Simulation summary

crystal & space group & case & functional & distance from Sc to As (the 4 nearest As) [Å] \\
\hline
zinc-blende InAs & F-43m & Sc on In's site, neutral & DFT (PBEsol) & 2.62 \\